Calculations on a metal with a share of the trapped electrons at interstitial H (charge -1; with two electrons trapped on metals) in a-InGaZnO₄ (low density, 4.75 g/cc) with HSE06 ΔSCF on r2SCAN geometries (remark: not checked against measurements; a learned potential made the glass; most sites may ionize in a larger cell; some sites include a lasting rearrangement of the glass; most sites are probably less stable than at charge +1) yield a Zn 2p ΔBE spread (1σ over the 7 selected sites that are Zn) of 0.27 eV. With PBEsol ΔSCF on HSE06 geometries, we obtain for an O atom (bonded to 2 Ga at 1.79 to 2.01 Å and 1 Zn at 1.95 Å; 3.5 Å from the defect's centre; 1.5 Å into the amorphous In3GaZn2O8 from the interface) at an O vacancy (charge +2; 0.1 Å into the amorphous In3GaZn2O8 from the interface) in a stack of a-Al₂O₃/a-In₃GaZn₂O₈ stack (remark: atoms' shifts narrowly missed their lab check; one small model of the interface; includes a wider rearrangement of the stack; atoms move off their sites) a ΔBE(O 1s) vs. the interior mean of defect-free amorphous In₃GaZn₂O₈ of 0.58 eV, an O 1s ΔBE (initial-state part, ref. mean BE inside a-In₃GaZn₂O₈ without the defect) of 0.28 eV and an O 1s final-state shift, referenced to the mean peak position in the interior of the pristine amorphous In₃GaZn₂O₈ of 0.30 eV. Calculations on a free-standing (110) film of 2 cation layers cut from non-polar orthorhombic (Pbcn) ZrO2 (indexed on a 5.0 × 5.6 × 5.2 Å cell, bare, held to its symmetry) with r2SCAN+rVV10 (remark: not checked against measurements; the Pbcn crystal isn't quite a minimum; keeps its phase only while its symmetry is held) yield a surface energy γ (mean of both faces) of 1.6 J/m^2, a relative energy ΔE referenced to monoclinic P21/c bulk of 1135.3 meV per cation, a relative energy (vs. this slab's lowest-energy structure found) of 47 meV per cation and a size of the vacuum-level shift from one face to the other of 0.00 eV. With ωB97M-V//ωB97X-D3(BJ), we obtain for the gas-phase dissociative electron attachment e⁻ + AlMe2(nBu) → AlMe2⁻ + nBu (remark: not checked against measurements) a minimum energy thermochemically required for the reaction at 0 K of 2.54 eV. Calculations on BBB on tetragonal MoSi₂(112) with Si termination with RPBE//rev-vdW-DF2 (remark: the same calculation in rev-vdW-DF2 missed its lab check) yield an E_form using BH₃ gas and H₂ gas as references of -1.37 eV. With PBEsol ΔSCF on r2SCAN+rVV10 geometries, we obtain for a C atom (bonded to O and Co, and to Ti of the surface) of intact adsorbed CoCp(CO)2 on TiN(100) (clean surface) (coverage 0.86 × 10¹⁴ cm⁻²) (remark: not checked against measurements; partly dissociated, with a bond stretched by over 18%) a XPS chemical shift of C 1s from C bonded to O and Co in gas-phase cyclopentadienylcobalt dicarbonyl, with the work function of the surface before adsorption added of -3.95 eV. With r2SCAN+rVV10, we obtain for one triplet O2 molecule in non-crystalline SiO₂ of normal mass density from a bond-switching simulation (in the ring of 7 Si and 7 O atoms forming one cell's bottleneck, centred 2.44 Å from the nearest atom of the undisturbed network, closest approach 2.51 Å (O to O)) (remark: this method missed its lab check on average over such films; the glass is a bond-switching model; the search can miss sites where the gas takes an electron or reacts) a permeation barrier (highest point on the lowest-barrier path through the glass, relative to the free gas) of 0.23 eV, a percolation barrier for diffusion through the glass, measured from the deepest site of 0.55 eV and a zero-point contribution to the permeation barrier of 0.05 eV. With r2SCAN-D4//ωB97X-D3(BJ), we obtain for the gas-phase dissociative electron attachment e⁻ + Sc(OMe) → Sc + OCH3⁻ (remark: not checked against measurements) a minimum energy thermochemically required for the reaction at 0 K of 3.21 eV. Calculations on an O atom (neighbours Ga at 1.84 Å (which has 4 O), Ga at 1.86 Å (4 O), Ga at 2.03 Å (5 O)) in amorphous Ga₂O₃ (defect-free, melt-quenched sample 1, broadened by 1 eV, energy scale aligned to the experimental peak of ZnO) with r2SCAN with a full core hole (remark: not checked against measurements; a learned potential made the glass) yield a maximum cross-section σ_max of the 1st of 3 O K-edge absorption peaks of 1.13 Mb, an absolute height of the 2nd of 3 peaks in the oxygen K-edge absorption spectrum of 0.78 Mb and an O K-edge XANES peak cross-section (peak 3 of 3) of 0.46 Mb. Calculations on gaseous TaF2(OH) (name: difluoro(hydroxo)tantalum) with binary-encounter-Bethe (BEB) theory on Hartree-Fock orbitals with an ωB97M-V threshold (remark: not checked against measurements; Hartree-Fock's electronic state may differ from DFT's) yield a total ionization cross section at an incident electron energy of 8 eV of 0.0832 Å², a total ionization cross section at an incident electron energy of 10 eV of 0.626 Å², a total ionization cross section at an incident electron energy of 12 eV of 1.11 Å², a total ionization cross section at an incident electron energy of 15 eV of 1.67 Å², a total ionization cross section at an incident electron energy of 20 eV of 2.81 Å² and a total ionization cross section at an incident electron energy of 30 eV of 5.06 Å². With PBEsol, we obtain for tetragonal (P42/nmc) ZrO2 with Al on 6.25% of the cation sites and compensating vacancies on 1.56% of the O sites (clamped to the polar phase's (001) plane at 0% biaxial strain, in its own lowest orientation, one quasi-random Zr30Al2O63 cell) (remark: not checked against measurements) a shortest axis of the pseudocubic unit cell of 5.033 Å, an intermediate axis length of the pseudocubic unit cell of 5.056 Å and a largest of the three pseudocubic cell lengths of 5.241 Å. With transition-state theory on r2SCAN+rVV10, we obtain for a single Ru adatom on Cu(111) with Sb in a quarter of its top layer (remark: not checked against measurements; the adatom is metastable, as it's lower once it enters or rearranges the surface; the added element's arrangement is assumed; the prefactor is assumed, and may be tenfold off) a kex per path, adatom ↔ surface atom (T = 25 °C) of 0.020 s⁻¹, a kex per path, adatom ↔ surface atom (T = 100 °C) of 13 s⁻¹, a kex per path, adatom ↔ surface atom (T = 250 °C) of 23000 s⁻¹ and a kex per path, adatom ↔ surface atom (T = 400 °C) of 1.4e+06 s⁻¹. With harmonic transition-state theory on r2SCAN+rVV10//rev-vdW-DF2, we obtain for the fragmentation of surface-bound Mo(NH₂)(CO) into surface-bound Mo(NH₂) and CO on the (001) face of beta-Mo₂N terminated by molybdenum and nitrogen (remark: the same calculation in rev-vdW-DF2 missed its lab check on barriers) a log10 of the forward rate coefficient in s⁻¹ at 200 °C of 6.0, a log10 of the forward rate coefficient in s⁻¹ at 300 °C of 7.3 and a log10 of the forward rate coefficient in s⁻¹ at 400 °C of 8.2. Calculations on an O atom (bonded to 1 Si at 1.64 Å and 2 Hf at 2.15 to 2.23 Å; 2.2 Å from the defect's centre; 0.1 Å into the amorphous SiO2 from the interface) at an O vacancy with added 2 H (charge 0; 0.3 Å into the amorphous SiO2 from the interface) in a stack of m-phase HfO₂(001) on an amorphous SiO₂ layer with r2SCAN ΔSCF on HSE06 geometries (remark: atoms' shifts narrowly missed their lab check; one small model of the interface; atoms move off their sites) yield an O 1s core-level shift relative to the same atom in the defect-free structure of -0.04 eV. With LDA, we obtain for polar o-Hf₀.₅Zr₀.₅O₂ with 12.5% of the cations replaced by Ti ((111) film with εxx = εyy = 0% in the film plane, one quasirandom Hf₁₄Zr₁₄Ti₄O₆₄ supercell, monodomain, index 1 for the long axis, index 3 for the polarization direction relative to fluorite) (remark: not checked against measurements) an effective d33 of a film clamped by its substrate, along the film normal of -2.14 pm/V. Calculations on La-doped layered hexagonal Al₀.₇₅Sc₀.₂₅N (8.33% of cation sites, layers held flat) (wz (0001) in-plane lattice, ε∥ = +1%, 1 SQS, Al₃₂Sc₁₂La₄N₄₈) with HSE06 on r2SCAN+rVV10 geometries (remark: this method missed its lab check) yield a calculated energy gap (counting any defect levels) of 2.5 eV.